When tetragonal Li₂MoTe₄ in I4̄2m is calculated with TM, the calculated band gap is 0.2 eV.

When tetragonal PtNiAl₂ in I4̄m2 is calculated with SCAN, the calculated band gap is 0.0 eV.

When PuF3 in P63/m is calculated with DFT-r2SCAN (remark: doubtful), the calculated band gap is 0.0 eV.

We ran PBE0@PBE on tetragonal Hf₂GeSiO₈ in I4̄ and found that its calculated band gap is 7.3 eV.

When monoclinic C₄H₆O₂ in P2₁/c (P = 6 GPa) is calculated with RS-DDH, the calculated band gap is 8.4 eV.

When hexagonal zirconium(IV) telluride in P6₃mc is calculated with DFT-HSE06, the calculated band gap is 0.0 eV.

We ran DFT-HSE06 on rhombohedral iron triiodide in R3̄ and found that its calculated band gap is 1.5 eV.

We ran v2-sregTM on trigonal Hf₅S₂Se₆Te₂ in P3m1 (biaxially strained by +1.2% in the (0001) plane) and found that its calculated band gap is 0.0 eV.

We ran DFT-HSE06 on monoclinic Pb₂Hf₂ZrO₈ in C2/m and found that its calculated band gap is 4.5 eV.

When Sr5Te4Se in C2/m is calculated with HSE03, the calculated band gap is 2.3 eV.

We ran DFT (LDA) on trigonal Hg₃Cd₅S₇Se in P3m1 and found that its calculated band gap is 0.0 eV.

When orthorhombic Ag₄InGaAl₂S₈ in Amm2 is calculated with DFT-PBEsol, the calculated band gap is 0.8 eV.

We ran r2SCAN50 on triclinic LiB₃S₅ in P1 and found that its calculated band gap is 6.0 eV.

We ran GW (G₀W₀@r2SCAN) on rhombohedral MgHg₃S₄ in R3m (biaxially strained by +1.6% in the (0001) plane) and found that its calculated band gap is 0.7 eV.

We ran DFT-HSE06 on Li3AgLu4Se8 in P-3m1 and found that its calculated band gap is 2.2 eV.

We ran SCAN+rVV10 on MgCd3S3Se in Fmm2 and found that its calculated band gap is 0.3 eV.